Calculated properties

Compound; Symmetry; Case; Method; Result
In2WN2; Pmm2; -; r²SCAN+rVV10; total magnetic moment per atom 0.00 Bohr magnetons per atom
GaTaO2; Pmma; -; the learned potential PET-MAD, at its own relaxed structure and not DFT's; "mean atomic volume of the MLFF-optimized structure 14.78 Å^3/atom; E_f (MLIP energies, MLIP-relaxed geometries) -2.149 eV atom⁻¹; MLIP energy above competing phases (MLIP-relaxed structures) 63 meV per atom"
Ca2La2O5; C2/m; -; DFT-r2SCAN; computed electronic band gap 2.51 eV
Ni9N; P-31m; -; DFT-r2SCAN; computed electronic band gap 0.00 eV
Li2Y2FeS5; Cm; -; DFT-r2SCAN; cell volume per atom 20.2 Å^3/atom
Zn2GaMoN4; Pmn21; -; DFT-r2SCAN; cell volume per atom 12.1 Å^3/atom
Mn3Co; Cmcm; (221) slab; DFT-r2SCAN; workfunction 4.58 eV
BiTeS4; C2; -; r²SCAN+rVV10; E_form -0.15 eV atom⁻¹